compound; space group; system; theory; remark; result
Hf2CO; R-3m; -; GGA-PBEsol; -; near-Fermi-level density of states (DOS, window half-width ≈ 0.2 eV) 0.263 states/eV per atom
BiVC2; P3m1; sheet, 1 layer; DFT-LDA; -; near-Fermi-level density of states (DOS, window half-width ≈ 0.2 eV) 0.506 states/eV per atom
WReCo2P2; Pmn21; (100) surface, 7.6 Å film; GGA-PBE; doubtful: the average over energy may be far from the value at the Fermi level itself, and can even change the other way; near-Fermi-level density of states (DOS, window half-width ≈ 0.2 eV) 0.954 states/eV per atom
AlPb; C2/m; (100) surface plane, 15.8 Å thick layer; GGA-PBEsol; -; near-Fermi-level density of states (DOS, window half-width ≈ 0.2 eV) 0.492 states/eV per atom
CsCl-type ruthenium monosilicide; -; (110) surface plane, 12.4 Å thick layer; GGA-PBE; -; near-Fermi-level density of states (DOS, window half-width ≈ 0.2 eV) 0.279 states/eV per atom
cobalt ditelluride; P-3m1; two-dimensional crystal, 3 monolayers; PBE+D2; -; near-Fermi-level density of states (DOS, window half-width ≈ 0.2 eV) 0.589 states/eV per atom
IrPt; Pmmn; -; GGA-PBEsol; -; "near-Fermi-level density of states (DOS, window half-width ≈ 0.2 eV) 1.104 states/eV per atom; mean Fermi speed 3.990 10⁵ m/s"
hcp potassium; -; (0001) surface plane, 3.9 Å thick layer; GGA-PBE; -; near-Fermi-level density of states (DOS, window half-width ≈ 0.2 eV) 0.769 states/eV per atom